First-principles data

carbon on oxygen's site with extra fluorine near the interface of amorphous SiO2 on amorphous InGaZnO4, model 2, d_int = 6.6 Å (in a-InGaZnO4, from interface #1); r²SCAN (remark: one site in one model; includes a wider rearrangement of the stack; an unsure charge correction; not checked against measurements); F dissociation energy to interstitial F 7.0 Å into a-InGaZnO4, E_F at the VBM of a-InGaZnO4 0.25 eV; fluorine binding energy with respect to interstitial F 7.0 Å into amorphous InGaZnO4 (positive = bound), Fermi level in the middle of the amorphous InGaZnO4 band gap 0.25 eV; energy to release F to an interstitial site 7.0 Å into amorphous InGaZnO4, Fermi level at the CBM of amorphous InGaZnO4 0.36 eV